According to PBE, IrCo [C2/m] has a Co–neighbour distance averaged over the 12 closest atoms of 2.625 Å and an Ir–neighbour distance averaged over the 12 closest atoms of 2.630 Å.
According to PBE, Co4NiCu [Cm] has a Co–neighbour distance averaged over the 12 closest atoms of 2.492 Å and a Ni–neighbour distance averaged over the 12 closest atoms of 2.512 Å.
According to PBEsol, Ni6Pd3Co2Mn [Pm] has a Co–neighbour distance averaged over the 12 closest atoms of 2.539 Å.
At the PBE level, CuCo5 [Cm] shows a Co–neighbour distance averaged over the 12 closest atoms of 2.495 Å.
At the PBE level, Ni8PdPtCo2 [Pm] shows a Co–neighbour distance averaged over the 12 closest atoms of 2.526 Å.
At the PBE level, Ni5Co3Nb3 [Cm] shows a Co–neighbour distance averaged over the 12 closest atoms of 2.607 Å and a Ni–neighbour distance averaged over the 12 closest atoms of 2.603 Å.
According to PBEsol, CuAg2IrCo8 [Pm] has a Co–neighbour distance averaged over the 12 closest atoms of 2.546 Å and an Ir–neighbour distance averaged over the 12 closest atoms of 2.550 Å.